Calculated properties

formula, symmetry, method, remark, heat of formation [eV/atom], experiment
rhombohedral Mo₃Sb₂V₃, R32, SevenNet-l3i5 (machine-learned potential), -, -0.17, -
hexagonal AsCaCu, P6̄m2, HSE06, -, -0.89, -
BaZn2Si, Pmmn, BEEF-vdW, -, -0.20, -
tetragonal BiCa₄ClSe₂, I4/mmm, SCAN+rVV10, -, -1.93, -
monoclinic C₁₄H₂₄CoN₂O₁₅As₄, C2/c, r²SCAN+rVV10, -, -0.57, -
tetragonal CuPb₅, P4/mmm, HSE06, doubtful: it includes the strain energy of another functional's geometry, 0.08, -
rhombohedral Ca₂N (dicalcium nitride), R3̄m, HSE06+D3(BJ), -, -0.83, -
orthorhombic HfSi₄TiW₂, Pmmm, rMS-RPBEl, doubtful: it includes the strain energy of another functional's geometry, -0.15, -
Mg2CdHg4Te7, R3m, r2SCAN, -, -0.49, -
monoclinic Cd₂Mg₈SSe₃Te₆, Pm, PBEsol, -, -0.87, -
tetragonal GeHfY, P4/nmm, GAM, -, -0.46, -
orthorhombic Co₂CuMo₄Ni, Pmm2, SOGGA, doubtful: it includes the strain energy of another functional's geometry, 0.06, -
tetragonal SiO₂ (silica), I4₁/amd, HSE06, -, -2.74, "SiO2 (alpha quartz, P3121): formation enthalpy = -910.94 kJ/mol"
rhombohedral BGa₂InN₄, R3m, HSE06, -, -0.16, -
rhombohedral HgLa₂Rh₃, R3̄m, LDA, doubtful: it includes the strain energy of another functional's geometry, -0.56, -
hexagonal RuSeTeTi₆, P6̄2m, HSE06, doubtful: it includes the strain energy of another functional's geometry, -0.62, -